Computed values

[r²SCAN+rVV10] cesium iodide (Fm-3m): distance to the next valence band = 0.00 eV
[r²SCAN+rVV10] C12H12CdO6 (C2221): distance to the next valence band = 0.00 eV
[r2SCAN] Rb5Tl3O (Cmcm): distance to the next valence band = 0.00 eV
[r²SCAN+rVV10] C3H8N4O2S (P21/c): distance to the next valence band = 0.02 eV
[r²SCAN+rVV10] C8H8N8S2Zn (P-1): distance to the next valence band = 0.00 eV
[r²SCAN+rVV10] C6H2Ag2N2O4 (P43): distance to the next valence band = 0.00 eV
[r²SCAN+rVV10] FrSbCl6 (C2/c): distance to the next valence band = 0.00 eV
[r2SCAN] TlAg2AuF8 (P-1): distance to the next valence band = 0.00 eV
[r²SCAN+rVV10] CaIn2P2 (R-3m): distance to the next valence band = 0.94 eV
[r2SCAN] SrDyIO6 (P-31c): distance to the next valence band = 0.00 eV
[r2SCAN] SrPtS3 (Pnma): distance to the next valence band = 0.00 eV
[r²SCAN+rVV10] CoTh6Cl15 (Im-3m): distance to the next valence band = 0.00 eV
[r2SCAN] ZrRhAs (F-43m): distance to the next valence band = 0.00 eV
[r²SCAN+rVV10] Tl3PrTm2Se6 (C2/m): distance to the next valence band = 1.01 eV
[r²SCAN+rVV10] C18H20N2Se2 (P-1): distance to the next valence band = 0.01 eV
[r²SCAN+rVV10] C12H14CdI2N2 (C2/c): distance to the next valence band = 0.00 eV